According to bond-order (force field), ZnTe [P63mc] (+2% biaxial strain parallel to (0001), zero out-of-plane strain) has an energy relative to the unstrained cell of 8.324 meV/atom and a mean in-plane stress, positive in tension of 2.262 GPa.
At the MEAM (force field) level, VPd3 [P63/mmc] (+1.5% biaxial strain parallel to (0001), zero out-of-plane strain) shows an energy relative to the unstrained cell of 9.581 meV/atom and a mean in-plane stress, positive in tension of 6.733 GPa.
According to PET-MAD-S 1.6+D3(BJ) (machine-learned potential), In4GaAlAs6 [Cm] (+0.8% (001) biaxial strain) has an energy relative to the unstrained cell of 1.273 meV/atom and a mean in-plane stress, positive in tension of 0.958 GPa.
According to SevenNet-0 (machine-learned potential), FeCo2Ni [I-4m2] (+1.6% biaxial strain in the (001) plane, other dimensions held) has an energy relative to the unstrained cell of 6.026 meV/atom and a mean in-plane stress, positive in tension of 5.465 GPa.
At the PET-OMat-S (machine-learned potential) level, In3GaAl4SbAs7 [Pm] (+3.6% biaxial strain parallel to (100), zero out-of-plane strain) shows an energy relative to the unstrained cell of 25.25 meV/atom and a mean in-plane stress, positive in tension of 3.927 GPa.
According to MACE-MPA-0 (machine-learned potential), Fe2CoGe [F-43m] (+1% biaxial strain in the (110) plane) has an energy relative to the unstrained cell of 2.645 meV/atom and a mean in-plane stress, positive in tension of 3.500 GPa.
According to SevenNet-0 (machine-learned potential), Ba2Zn7Cd [P-4m2] (ε = +2% along [110], all other strain components zero) has an energy relative to the unstrained cell of 1.114 meV/atom and a uniaxial stress, positive in tension of 0.746 GPa.
At the r2SCAN+rVV10 level, AgGaS2 [R-3m] (applied [11-20]–[1-100] shear of +0.75%) shows an energy relative to the unstrained cell of 0.129 meV/atom and a shear stress of 0.274 GPa.
According to PBEsol, K2SnSeTe [P21/m] (ε = +2.25% along [010], all other strain components zero) has an energy relative to the unstrained cell of 1.963 meV/atom and a uniaxial stress, positive in tension of 0.816 GPa.
At the PBEsol level, LaPS [Pnma] (ε_[100] = +3%, uniaxial) shows an energy relative to the unstrained cell of 7.683 meV/atom and a uniaxial stress, positive in tension of 3.603 GPa.
According to PET-OMAD-S (machine-learned potential), PdSn4 [Ccce] (+2% (001) biaxial strain) has an energy relative to the unstrained cell of 5.397 meV/atom and a mean in-plane stress, positive in tension of 1.772 GPa.
At the r2SCAN level, delafossite CuInO2 [R-3m] (applied [1-100]–[11-20] shear of +4.5%) shows an energy relative to the unstrained cell of 4.709 meV/atom and a shear stress of 2.450 GPa.
At the PET-MAD-S 1.6 (machine-learned potential) level, Ti8Al4CN3 [P-3m1] (ε_[1-100] = -1%, uniaxial) shows an energy relative to the unstrained cell of 1.122 meV/atom and a uniaxial stress, positive in tension of -2.719 GPa.
At the PET-OMat-S (machine-learned potential) level, Sc3Se2S2 [C2/m] (+2% uniaxial strain along [010]) shows an energy relative to the unstrained cell of 2.390 meV/atom and a uniaxial stress, positive in tension of 1.710 GPa.
At the r2SCAN level, ε-Co3N (-1.6% (10-10) biaxial strain) (remark: doubtful) shows an energy relative to the unstrained cell of 5.704 meV/atom and a mean in-plane stress, positive in tension of -6.017 GPa.
According to EAM (force field), PtAgCuAl [Pmmm] (applied [010]–[100] shear of +2.25%) (remark: doubtful: it relaxed to a cell whose proportions differ from the given one's by over 8%) has an energy relative to the unstrained cell of 1.638 meV/atom and a shear stress of 1.590 GPa.
According to HISS, alpha2-Ti3Al (+2.4% (10-10) biaxial strain) has an energy relative to the unstrained cell of 12.99 meV/atom and a mean in-plane stress, positive in tension of 5.518 GPa.
At the PET-OMat-S (machine-learned potential) level, Nb5WCo4 [P4/mmm] (ε_[001] = +1.5%, uniaxial) (remark: doubtful: it relaxed to a cell whose proportions differ from the given one's by over 8%) shows an energy relative to the unstrained cell of 1.063 meV/atom and a uniaxial stress, positive in tension of 1.513 GPa.
According to r2SCAN, VP4 [C2/c] (+1.5% biaxial strain parallel to (100), zero out-of-plane strain) (remark: doubtful) has an energy relative to the unstrained cell of 5.771 meV/atom.
At the rigid-ion Morse (force field) level, Mg2GeSiO6 [Cc] (+2.4% uniaxial strain along [001], other dimensions held) (remark: doubtful: this method may have relaxed the cell to another structure than the given one) shows an energy relative to the unstrained cell of 4.003 meV/atom and a uniaxial stress, positive in tension of 4.531 GPa.
According to EAM (force field), PtCo4Ni3 [Pmm2] (+2% (010) biaxial strain) has an energy relative to the unstrained cell of 3.753 meV/atom and a mean in-plane stress, positive in tension of 2.463 GPa.
According to GFN1-xTB (tight binding), Si5GeSn4 [R3m] (-0.5% (10-10) biaxial strain) has an energy relative to the unstrained cell of 0.395 meV/atom and a mean in-plane stress, positive in tension of -0.505 GPa.
According to PET-OMat-S (machine-learned potential), ZnSiO3 [Ibam] (ε_[001] = -1%, uniaxial) has an energy relative to the unstrained cell of 0.765 meV/atom and a uniaxial stress, positive in tension of -1.675 GPa.
At the r2SCAN level, MgCd2Hg2Te5 [I-4m2] (ε_[001] = +1%, uniaxial) shows an energy relative to the unstrained cell of 0.230 meV/atom and a uniaxial stress, positive in tension of 0.229 GPa.